formula	space group	system	method	result	measured
SrMg2Ti2O7	#44	-2% axial strain in the [100] direction	RS-DDH	calculated lowest direct bandgap 5.222 eV	-
AgAlTe2	#122	-	HSE	calculated lowest direct bandgap 2.087 eV	band gap = 2.27 eV (chalcopyrite, 300 K)
CaMgK2I6	#6	in the unit cell of CaMgTl2I6	LDA	calculated lowest direct bandgap 2.705 eV	-
CuPt-ordered GaAlAs2	R3m	-	M05	calculated lowest direct bandgap 2.454 eV	-
AlSnSe3	P-31m	-	r²SCAN+D3(BJ)	calculated lowest direct bandgap 1.243 eV	-
GaAlAsSb	#160	-3% biaxial strain in (0001), no Poisson relaxation	HSE	calculated lowest direct bandgap 0.421 eV	-
LaSO	#139	-	GGA-PBEsol	calculated lowest direct bandgap 1.802 eV	-
MgLaCuP2	P3m1	-1.6% biaxial strain in the (11-20) plane	r²SCAN	calculated lowest direct bandgap 1.384 eV	-
Ga2Ge2O7	#12	-	r²SCAN	calculated lowest direct bandgap 3.432 eV	-
InGa2P2As	#119	pressurized to 6 GPa	HSE	calculated lowest direct bandgap 1.980 eV	-
Mg2GaPN4	Pmn21	-	r²SCAN	calculated lowest direct bandgap 3.130 eV	-
CdZn3Se2STe	#8	-	HSE	calculated lowest direct bandgap 1.802 eV; hole conductivity effective mass (directional harmonic mean) 0.310 m_e	-
K2BaMo2O8	#166	+2% axial strain in the [1-100] direction	HSE	calculated lowest direct bandgap 6.124 eV	-
cristobalite-type BPO4	#82	pressurized to 4 GPa	HSE03	calculated lowest direct bandgap 9.906 eV	-
HgZnSSe	#186	-	HSE	calculated lowest direct bandgap 1.198 eV	-
Li2LuO6I	R-3	at 8 GPa	AK13	calculated lowest direct bandgap 4.234 eV	-